1. Cmcm Pd₃Te₂(010)/P4mm BaTiO₃(100) interface: r2SCAN+rVV10 with HSE06 band edges (remark: this method failed a lab check: a barrier's change between two metals on one substrate) electron injection barrier 0.702 eV, hole injection barrier 2.58 eV
2. Im3̄m W(110)/Imm2 SrSi₆N₈(100) interface: r2SCAN+rVV10 with HSE06 band edges (remark: this method failed a lab check: a barrier's change between two metals on one substrate) electron injection barrier 1.63 eV, hole injection barrier 2.81 eV
3. Fm3̄m Pt(100)/P4₂/m La₂Pd₂O₅(100) interface, coincidence cell 2: r2SCAN+rVV10 with HSE06 band edges (remark: this method failed a lab check: a barrier's change between two metals on one substrate) electron injection barrier 1.29 eV, hole injection barrier 1.57 eV
4. Pt(001) on SiO2(0001) (quartz structure): r2SCAN+rVV10 with HSE06 band edges electron injection barrier 3.32 eV; vs measured: Pt on SiO2 (amorphous): Schottky barrier for electrons = 4.5 eV (film, metal-SiO2-Si(100) tunnel diodes, oxide 2-4 nm, mean value, C-V curves)
5. P6₃/mmc C(0001)/R3̄m CsICl₂(112̄0) interface: r2SCAN+rVV10 with HSE06 band edges (remark: this method failed a lab check: a barrier's change between two metals on one substrate) electron injection barrier 1.34 eV, hole injection barrier 1.87 eV
6. P4/mmm CoPt(100)/Cc Cu₂SiSe₃(010) interface: r2SCAN+rVV10 with HSE06 band edges (remark: this method failed a lab check: a barrier's change between two metals on one substrate) electron injection barrier 0.729 eV, hole injection barrier 0.684 eV
7. Fm3̄m Ca(111)/R3̄m KLaTe₂(0001) interface, coincidence cell 2: r2SCAN+rVV10 with HSE06 band edges (remark: this method failed a lab check: a barrier's change between two metals on one substrate) electron injection barrier 1.51 eV, hole injection barrier 0.447 eV
8. ScAs deposited on AlGaSb₂(001): r2SCAN with HSE06 band edges (remark: this method failed a lab check: a barrier's change between two contacts on one III–V crystal; this method failed a lab check: a barrier's change between two nitrides or other such compounds on Si or Ge) electron injection barrier 0.293 eV, hole injection barrier 0.555 eV